First-principles data

We ran r2SCAN+rVV10 on C11H21N2O5P (space group #4) and found that its avg. Bader vol. (C) is 8.2 Å3, its avg. Bader vol. (H) is 6.2 Å3, its avg. Bader vol. (P) is 3.5 Å3, its avg. Bader vol. (O) is 15.8 Å3 and its avg. Bader vol. (N) is 13.5 Å3.

When Pd19Ge12 (space group #5) is calculated with r²SCAN, the nearest-neighbour Pd–Ge distance is 2.42 Å.